Simulation summary

Task: estimate the HSE06 result for Pb4TeCl6 (space group Imm2).
Answer: theoretical bandgap 2.47 eV

Task: estimate the r2SCAN result for Tl$_4$GeS$_4$ (space group Cc).
Answer: theoretical bandgap 2.07 eV
In the lab, Tl4GeS4 (phase not stated) shows a band gap of 2.1 eV.